Calculations on Ta7V7MoO40Te (space group Cm) with r²SCANh yield a net spin moment of 0.00 μB/atom.
Calculations on La7O16 (space group C2/m) with HSE06 yield a calculated band gap of 1.84 eV.
With r²SCAN, we obtain for KCaGd2ScHfO8 (space group P-421m) a ρ of 6.14 g/cc, an energy above the lowest-energy combination of other phases of 57 meV per atom and a cohesion energy of 6.59 eV/atom.
Calculations on Hf8B16H (space group P3m1) with r²SCAN yield a formation enthalpy of -0.95 eV/atom.
With HSE06, we obtain for Nb3La3O11 (space group Pnnn) a calculated direct band gap of 1.28 eV.
Calculations on Ti2Lu2O5Se2 (space group R3m) with r²SCAN yield a shear modulus of elasticity of 27 GPa and a Young's modulus of 69 GPa.
Calculations on Au3Fe10Mn3N14 (space group R-3m) with r²SCAN yield a shear modulus of elasticity of 62 GPa and a Young's modulus of 165 GPa.
With r²SCAN, we obtain for a (011)-oriented surface of AgCa2IO6 (space group Pnnm) (remark: may be polar) a γ_surf of 0.97 J/m².
With r²SCAN+rVV10, we obtain for CrGdAs30Te16Se32 (space group Cm) (remark: the magnetic order is undecided) a site magnetic moment (max.) of 7.01 μ_B, a magnetic polarization J of 0.06 T and an energy by which FM order is favored over the best competing order of 0.0 meV per magnetic atom.
With HSE06, as a correction to r²SCAN, we obtain for a (100)-oriented surface of W2Ta2Sc3CsO16 (space group P2/c) a HSE06 ionization potential of the most stable surface of 4.19 eV and an electron affinity χ calculated with HSE06 of -0.76 eV.
With HSE06, we obtain for Tl23CdP12O42 (space group R3) a calculated band gap of 1.72 eV.
With r²SCAN+rVV10, we obtain for a (107)-oriented surface of Y2CaO2 (space group I4/mmm) a γ_surf of 0.87 J/m².
Calculations on ZnCdTeSe (space group R3m) with r²SCAN+rVV10 yield a formation enthalpy of -0.64 eV/atom.
Calculations on a (021)-oriented surface of GaTa3Si5 (space group C2) with r²SCAN yield a γ_surf of 2.23 J/m².
Calculations on Fe8Y23SbO48 (space group P1) with r²SCANh yield a volume of 13.3 Å3/atom.
With r²SCAN+rVV10, we obtain for Ba4Ti2O9 (space group Pmma) a formation enthalpy of -3.13 eV/atom.